With r²SCAN with a full core hole, we obtain for the O atom (of those within 4 Å) whose 1s level changes most at an O vacancy (charge 0) in amorphous gallium-zinc oxide (2:1 Ga:Zn) (remark: such values missed their lab check; a learned potential made the glass; some sites include a lasting rearrangement of the glass) an arithmetic mean of the oxygen K-edge onsets of 32 sites (defined at 0.25 Mb, 1 eV spectral broadening, energy axis calibrated with the measured ZnO peak) of 532.34 eV, a minimum O K-edge absorption onset over 32 sites (cross-section threshold 0.25 Mb, 1 eV broadening, calibrated to the measured ZnO peak) of 531.36 eV, a highest site-resolved O K-edge NEXAFS onset (32 sites, threshold of 0.25 Mb, spectra broadened by 1 eV and calibrated to the experimental peak of ZnO) of 533.18 eV, a standard deviation (1σ) of the O K-edge absorption onset over 32 sites of 0.46 eV, a mean O K-edge leading-edge position at 0.25 Mb for the 11 sites with 2 Ga and 1 Zn in the first coordination shell (1 eV broadening, calibrated to the experimental ZnO peak position) of 532.21 eV and an O K-edge XAS onset energy averaged over the 13 sites coordinated by 3 Ga (at a cross section of 0.25 Mb, broadened by 1 eV, aligned to the experimental ZnO peak) of 532.58 eV.